CoCu2Pd3Sn6 [P-3m1, trigonal] / DFT-PBE (remark: doubtful: the average over energy may be far from the value at the Fermi level itself, and can even change the other way) / density of states within about 0.4 eV of the Fermi level: 0.504 states/eV per atom
FeMo2 [P-3m1], P-3m1 order with 50% unlike pairs / vdW-DF-cx / density of states within about 0.4 eV of the Fermi level: 0.781 states/eV per atom / spin polarisation near the Fermi level: 14.01 % / largest spin moment on one atom: 2.363 μB / energy relative to the P-3m1 order with 67% unlike pairs: -15.36 meV/atom
CrMoSb4 [P2, monoclinic], using the MoCrBi4 cell parameters / DFT (LDA) / density of states within about 0.4 eV of the Fermi level: 0.833 states/eV per atom / largest spin moment on one atom: 3.001 μB
GeNi4Si3 [P21, monoclinic], (001)-plane biaxial strain: -4.5%, cell clamped out of plane / SCAN / density of states within about 0.4 eV of the Fermi level: 0.228 states/eV per atom
HfW2TiO8 [Cmmm], +1% uniaxial strain along [001], other dimensions held / r²SCAN+rVV10 / density of states within about 0.4 eV of the Fermi level: 0.382 states/eV per atom
Ti3Mo5CN7 [Cm], +3.6% biaxial strain in the (010) plane / PW91 / density of states within about 0.4 eV of the Fermi level: 0.394 states/eV per atom
Sn2Cu5Te7 [C2], -3% uniaxial strain along [001], other dimensions held / DFT (LDA) / density of states within about 0.4 eV of the Fermi level: 0.257 states/eV per atom
CrO8V3 [Cmmm, orthorhombic], (001) plane strained biaxially by +1.5% / optB86b-vdW / density of states within about 0.4 eV of the Fermi level: 0.465 states/eV per atom / spin polarisation near the Fermi level: 58.84 % / largest spin moment on one atom: 2.393 μB
Ti2ZrNbGe2Si6 [C222] / PW91 / density of states within about 0.4 eV of the Fermi level: 0.295 states/eV per atom
CoPt3Si4 [P21/m, monoclinic] / DFT (LDA) / density of states within about 0.4 eV of the Fermi level: 0.249 states/eV per atom
C5Nb3W3 [Cm, monoclinic], (001) plane strained biaxially by +1.6% / DFT-r2SCAN / density of states within about 0.4 eV of the Fermi level: 0.384 states/eV per atom / energy relative to the unstrained cell: 8.234 meV/atom / mean in-plane stress, positive in tension: 7.083 GPa
Se5TeZn6 [R32, rhombohedral], using the Mn6TeSe5 cell parameters / DFT-PBEsol (remark: doubtful) / density of states within about 0.4 eV of the Fermi level: 0.128 states/eV per atom